Computed values

| formula | space group | functional | result |
|---|---|---|---|
| Ba2YCoO5 | P21 | r²SCAN+U | conduction-band effective mass along the bc-plane normal 14 m_0; me*[001] 38 m_0 |
| Cs3CuTeS9 | Cmce | r²SCAN+rVV10 | me*[001] 2.2 m_0; effective electron mass in the a direction 2.4 m_0; electron effective mass along [010] 6.6 m_0 |
| BaMgSe2 | Pnma, no. 62 | r²SCAN+rVV10 | electron effective mass along [010] 0.41 m_0; me*[001] 0.48 m_0; effective electron mass in the a direction 0.58 m_0 |
| C9H14Cl4 | P-1, no. 2 | r²SCAN+rVV10 | electron effective mass at 8° from the a axis 3.6 m_0; conduction-band effective mass at 20° from [011] 4.1 m_0; conduction-band effective mass at 21° from [01−1] 15 m_0 |
| K2Cu2MgCl6 | C2/m | r²SCAN+rVV10 | electron effective mass along [010] 0.41 m_0; electron effective mass me* at 18° from the (001) normal 0.60 m_0; electron effective mass at 18° from the a axis 0.64 m_0 |
| Ca2PuO5 | C2/c | r2SCAN | electron effective mass at 13° from the normal to the bc plane 18 m_0; electron effective mass along [010] 27 m_0 |
| SrMnNpO5 | P-1 | r²SCAN+U | me*[001] 1.3 m_0; electron effective mass at 17° from the normal to the ac plane 4.7 m_0; electron effective mass at 7° from the normal to the bc plane 27 m_0 |
| fresnoite-type Ba2O8Si2V | - | r²SCAN+U | in-plane (ab) electron effective mass 38 m_0 |